Computed values

At the transition-state theory on HSE06-D3(BJ)//r2SCAN+rVV10 with a ωB97M-V cluster correction level, the etch step (*Si)3SiF + H(g) → (*Si)2SiHF + *Si• (H• breaking the Si-Si back bond) on (111) surface of silicon with one F atop every top-layer Si atom (1.15 nm² supercell) (remark: r2SCAN+rVV10 missed its lab check on barriers; semilocal DFT tends to lower or remove radicals' barriers; the saddle may be that of another motion) shows a common logarithm of the reaction frequency per free site in s⁻¹ at 25 °C, gas supplied at 1 Torr of 3.7, a common logarithm of the reaction frequency per free site in s⁻¹ at 250 °C, gas supplied at 1 Torr of 4.4 and a common logarithm of the reaction frequency per free site in s⁻¹ at 600 °C, gas supplied at 1 Torr of 4.8.
At the transition-state theory on rev-vdW-DF2//r2SCAN+rVV10 level, the etch step (*O)SiF3 + HCl(g) → *OH + SiClF3(g) (HCl breaking the last Si-O back bond) on SiO2(101) surface in the α-cristobalite phase with a silanol number of 4.9 OH/nm² (single silanols) (cell area 1.63 nm²) (remark: r2SCAN+rVV10 missed its lab check on barriers) shows a decadic logarithm of the barrier-crossing frequency per vacant site in s⁻¹ from the gas at 1 Torr and 25 °C of -12.2, a decadic logarithm of the barrier-crossing frequency per vacant site in s⁻¹ from the gas at 1 Torr and 250 °C of -6.2, a decadic logarithm of the barrier-crossing frequency per vacant site in s⁻¹ from the gas at 1 Torr and 600 °C of -2.8, a log10 of the rate constant in s⁻¹ for reaction from the adsorbed state at 25 °C of -8.6, a log10 of the rate constant in s⁻¹ for reaction from the adsorbed state at 250 °C of 0.1 and a log10 of the rate constant in s⁻¹ for reaction from the adsorbed state at 600 °C of 4.7.